[HSE06] Sr2CN2F2 (11-20) surface (P-3m1, no. 164), 10.0 Å film: mean nearest-neighbor separation = 1.913 angstrom, film thickness t from the outermost nuclear positions = 8.076 angstrom, min. internuclear distance = 1.225 angstrom
[PET-MAD-S 1.6 (machine-learned potential)] NbPdCu4 (F-43m, no. 216), neutral Cu on the Nb site (Cu_Nb), 24-atom cell, from the pure elements: formation energy = 1.32 eV